Computed values

Task: estimate the r2SCAN meta-GGA result for Ag$_2$TeS [Cmc2$_1$].
Answer: crystallographic density D$_x$ 6.25 g/cm3, formation energy ΔE$_{cp}$ relative to the most competing phases 59 meV/atom, cohesive energy 2.78 eV/atom and electronic density of states at the Fermi level N(E$_F$) 0.10 per eV per atom

Q: What does HSE06 hybrid DFT give for Zn$_3$Al$_2$S$_6$ [R3]?
A: The calculated smallest direct band-gap energy E$_g$,dir is 3.85 eV.

Q: What does r2SCAN+rVV10, without spin-orbit coupling, at 300 K give for wurtzite magnesium sulfide [P6$_3$mc]?
A: The DOS effective mass of electrons m$_{de}$ is 0.28 m₀ and the DOS effective mass m$_d$* for holes is 1.79 m₀.

Task: estimate the GGA-PBEsol result for HgCd$_3$Te$_4$ [P-4m2].
Answer: crystallographic density D$_x$ 6.36 g/cm3 and formation energy ΔE$_{cp}$ relative to the most competing phases 3 meV/atom

Q: What does evGW0 from r2SCAN give for Ba$_2$Y$_2$O$_5$ [C2/m]?
A: The minimum vertical QP gap in eigenvalue-only self-consistent GW with fixed W (evGW0) is 5.23 eV.

Q: What does r2SCAN meta-GGA give for a (11-1) slab of Mg$_8$Cd$_{15}$SnS$_{24}$ [P1]?
A: The surface energy is 0.44 J/m².

Q: What does r2SCAN meta-GGA give for a (02-21) slab of Ti$_{15}$TaS$_{32}$ [R-3m]?
A: The surface energy is 0.63 J/m².

Q: What does r2SCAN meta-GGA give for a (21-34) slab of La$_3$YO$_6$ [R-3]?
A: The surface energy is 0.98 J/m².

Task: estimate the RPBE result for a (100) slab of Cu$_2$Mn$_3$O$_8$ [C2/m].
Answer: DFT (RPBE) adsorption energy for H* -1.03 eV, RPBE-calculated adsorption energy E$_{ads}$ for CH$_3$ 0.32 eV and difference in adsorption energy (H minus CH$_3$) calculated with the RPBE functional -1.35 eV

Task: estimate the r2SCAN meta-GGA result for Pb3ZrTi2O9 [Pmm2].
Answer: crystallographic density D$_x$ 7.75 g/cm3, formation energy ΔE$_{cp}$ relative to the most competing phases 23 meV/atom and cohesive energy 5.86 eV/atom

Q: What does r2SCAN meta-GGA give for Sr$_2$PoO [P4/nmm]?
A: The ε$_{elec}$ from r2SCAN is 5.28.

Task: estimate the r2SCAN meta-GGA result for a (10-10) slab of epsilon-NiIn (treated as non-magnetic).
Answer: work function 4.20 eV